Q: What does r2SCAN give for cubic CaInPt4 (F-43m)?
A: The Im ε_inter at ħω = 3 eV is 11 and the Im ε_inter at ħω = 5 eV is 7.4.

Task: estimate the r2SCAN result for YMg2Pd9 (P4/mmm).
Answer: Im ε_inter at ħω = 0.5 eV 63, Im ε_inter at ħω = 0.75 eV 34, Im ε_inter at ħω = 1 eV 21, Im ε_inter at ħω = 1.25 eV 18, Im ε_inter at ħω = 1.5 eV 17 and Im ε_inter at ħω = 2 eV 18

Task: estimate the r2SCAN result for orthorhombic Ca2Pt4Zn3 (Cmce).
Answer: Im ε_inter at ħω = 0.5 eV 105, Im ε_inter at ħω = 0.75 eV 56, Im ε_inter at ħω = 1 eV 35, Im ε_inter at ħω = 1.25 eV 28, Im ε_inter at ħω = 1.5 eV 25 and Im ε_inter at ħω = 2 eV 19

Task: estimate the r2SCAN result for ZrTiCu2 (P4/mmm).
Answer: Im ε_inter at ħω = 3 eV 11 and Im ε_inter at ħω = 5 eV 9.6

Task: estimate the r2SCAN result for hexagonal Al9Ir2Sr (P6/mmm).
Answer: Im ε_inter at ħω = 0.5 eV 8.5, Im ε_inter at ħω = 0.75 eV 5.2, Im ε_inter at ħω = 1 eV 12, Im ε_inter at ħω = 1.25 eV 18, Im ε_inter at ħω = 1.5 eV 16 and Im ε_inter at ħω = 2 eV 30

Task: estimate the r2SCAN+U result for NiRhO4 (Cmmm).
Answer: Im ε_inter at ħω = 3 eV 4.4 and Im ε_inter at ħω = 5 eV 6.7

Q: What does r2SCAN give for orthorhombic Ca2Pt2Rh (Immm)?
A: The Im ε_inter at ħω = 3 eV is 11 and the Im ε_inter at ħω = 5 eV is 6.5.

Q: What does r2SCAN give for ZnGa3As4 (I-42m)?
A: The Im ε_inter at ħω = 3 eV is 6.6 and the Im ε_inter at ħω = 5 eV is 17.

Task: estimate the r2SCAN+rVV10 result for cubic Sb3Sr4 (I-43d).
Answer: Im ε_inter at ħω = 3 eV 9.7 and Im ε_inter at ħω = 5 eV 9.3

Q: What does r2SCAN give for LaZn4Ga3 (P4/mmm)?
A: The Im ε_inter at ħω = 0.5 eV is 60, the Im ε_inter at ħω = 0.75 eV is 40, the Im ε_inter at ħω = 1 eV is 28, the Im ε_inter at ħω = 1.25 eV is 18, the Im ε_inter at ħω = 1.5 eV is 14 and the Im ε_inter at ħω = 2 eV is 24.

Q: What does r2SCAN give for LaRuIn (C2/m)?
A: The Im ε_inter at ħω = 0.5 eV is 48, the Im ε_inter at ħω = 0.75 eV is 48, the Im ε_inter at ħω = 1 eV is 41, the Im ε_inter at ħω = 1.25 eV is 39, the Im ε_inter at ħω = 1.5 eV is 33 and the Im ε_inter at ħω = 2 eV is 22.

Q: What does r2SCAN+rVV10 give for monoclinic Ba2NRhZn (P21/m)?
A: The Im ε_inter at ħω = 3 eV is 8.5 and the Im ε_inter at ħω = 5 eV is 3.9.

Q: What does r2SCAN give for Ba3Pt2Ag4 (C2/m)?
A: The Im ε_inter at ħω = 3 eV is 9.0 and the Im ε_inter at ħω = 5 eV is 3.7.

Task: estimate the r2SCAN result for tetragonal AgGaMg6 (I4/mmm).
Answer: Im ε_inter at ħω = 0.5 eV 106, Im ε_inter at ħω = 0.75 eV 95, Im ε_inter at ħω = 1 eV 50, Im ε_inter at ħω = 1.25 eV 34, Im ε_inter at ħω = 1.5 eV 41 and Im ε_inter at ħω = 2 eV 14

Q: What does r2SCAN give for orthorhombic AuCa4Ge3 (Pmm2)?
A: The Im ε_inter at ħω = 0.5 eV is 16, the Im ε_inter at ħω = 0.75 eV is 13, the Im ε_inter at ħω = 1 eV is 14, the Im ε_inter at ħω = 1.25 eV is 14, the Im ε_inter at ħω = 1.5 eV is 13 and the Im ε_inter at ħω = 2 eV is 13.

Task: estimate the r2SCAN result for tetragonal InMgSn (I4mm).
Answer: Im ε_inter at ħω = 0.5 eV 113, Im ε_inter at ħω = 0.75 eV 82, Im ε_inter at ħω = 1 eV 62, Im ε_inter at ħω = 1.25 eV 50, Im ε_inter at ħω = 1.5 eV 41 and Im ε_inter at ħω = 2 eV 19